Simulation summary

DFT (PBEsol) predicts that Sn substituting for Ta in M-type GdTaO4 (C2/c) (1 in 4) has a substitution energy of 6.76 eV.
DFT (PBEsol) predicts that a neutral Rh-on-Au antisite (5-fold site) in Ca2RhAu3Ga4 (P-4m2) (30-atom cell) has a density of states within about 0.4 eV of the Fermi level of 0.434 states/eV per atom.
r2SCAN meta-GGA predicts that a (0001) film of Co2Si3 (about 9 Å thick) has a density of states within about 0.2 eV of the Fermi level of 0.650 states/eV per atom.
HSE06 hybrid DFT predicts that a neutral vacant B site in V5GaB2 (I4/mcm, tetragonal) (32-atom supercell, elemental reference states) (remark: doubtful: it includes the strain energy of another functional's geometry) has a formation energy of 3.77 eV.
OFR2 predicts that ScHfAu4 (P4/mmm, tetragonal) (remark: doubtful: it includes the strain energy of another functional's geometry) has a formation energy of -0.75 eV/atom.
HSE06 hybrid DFT gives neutral antisite Te on the Zn sublattice (next to 2 S and 2 Te) in Zn3STe2 (C222, orthorhombic) (calculated in a cell of 24 atoms) a calculated widest gap near the Fermi level of 0.941 eV and a calculated gap between filled and empty levels of 0.941 eV.
HSE06 hybrid DFT gives Sn-site Zn (6-fold site) in Ir2PdSn4 (R-3m, rhombohedral) (1/16 substitution) a substitution energy of 0.99 eV.
DFT (PBEsol) predicts that a (110)-oriented slab of Pd8Cu (approximately 12 Å thick, {100} in cubic notation, with gold replacing the outermost palladium) has a mean distance to the nearest neighbour of 2.702 Å, a height between the outermost atoms of 9.825 Å and a distance from a replaced site to the nearest atom of the rest of the film of 2.754 Å.
DFT (PBEsol) predicts that Si-site In (11-fold site) in Ni2Si (dinickel silicide) (P-62m, hexagonal) (1/9 substitution) (remark: doubtful: the average over energy may be far from the value at the Fermi level itself, and can even change the other way) has a density of states within about 0.4 eV of the Fermi level of 0.448 states/eV per atom.
PET-OMat-S (machine-learned potential) predicts that AgIn (P6/mmm, hexagonal) has a volume of 23.6 Å³/atom.
DFT (PBEsol) gives In6Al7 (R-3m, rhombohedral) (remark: without LO-TO splitting) a highest zone-center phonon of 343 cm-1.
rVV10 gives a sheet of Sc2S2BrI (Pmm2) (1 layer) (remark: doubtful) an electron affinity of 4.50 eV.